DFT results

According to r2SCAN, AlAs (space group F-43m) doped with Mg to 1.4×10²¹ cm⁻³ (6.25% substitution of Al) (periodic dopants in the neutral charge state, lattice vectors of the r2SCAN-relaxed undoped host) (remark: not checked against measurements) has a change in the Fermi level's distance below the VBM on including SOC (rigid bands of the undoped host holding as many holes) of 0.087 eV. At the r2SCAN level, Sb_Ti-doped cubic SrTiO3 (Pm-3m) at 12.5% Ti-site occupancy (2.1×10^21 cm^-3) (periodic dopants in the neutral charge state, lattice vectors of the r2SCAN-relaxed undoped host) (remark: not checked against measurements; forms that distort the whole host were lower) shows a change in Fermi level penetration into the conduction band caused by the spin–orbit interaction (undoped host, rigid-band model, matched electron concentration) of 0.010 eV. At the r2SCAN level, ZnTe (F-43m) with N on 6.25% of the Te sites (1.1×10²¹ cm⁻³) (periodic array of neutral dopants, at the undoped r2SCAN+rVV10 lattice) (remark: not checked against measurements) shows a change in the Fermi level's distance below the VBM on including SOC (rigid bands of the undoped host holding as many holes) of 0.173 eV. At the r2SCAN level, MgZnO2 (Pmc21) with 6.25% of the Zn sites occupied by Sb (1.3×10²¹ cm⁻³) (ordered alloy, periodic array of neutral dopants, at the undoped r2SCAN lattice, site symmetry m) (remark: not checked against measurements; another form is close in energy, and other methods may prefer it) shows a change in Fermi level penetration into the conduction band caused by the spin–orbit interaction (undoped host, rigid-band model, matched electron concentration) of 0.000 eV. According to r2SCAN, InSb (F-43m) at a substitutional Ge doping level of 9.0×10²⁰ cm⁻³ (In-site dopant fraction x = 6.25%) (periodic impurities in the neutral charge state, lattice vectors from r2SCAN+rVV10 before doping) (remark: not checked against measurements) has a change in Fermi level penetration into the conduction band caused by the spin–orbit interaction (undoped host, rigid-band model, matched electron concentration) of -0.127 eV. According to r2SCAN, GaAs (F-43m) at a substitutional Mn doping level of 6.9×10²⁰ cm⁻³ (Ga-site dopant fraction x = 3.12%) (ordered array of charge-neutral dopants, undoped r2SCAN cell parameters, dopant point group -43m) (remark: not checked against measurements) has a change in the Fermi level's distance below the VBM on including SOC (rigid bands of the undoped host holding as many holes) of 0.097 eV. According to r2SCAN, BP (F-43m) at a substitutional Se doping level of 6.7×10²⁰ cm⁻³ (P-site dopant fraction x = 1.56%) (periodic dopants in the neutral charge state, lattice vectors of the r2SCAN-relaxed undoped host) (remark: not checked against measurements) has a change in Fermi level penetration into the conduction band caused by the spin–orbit interaction (undoped host, rigid-band model, matched electron concentration) of 0.000 eV.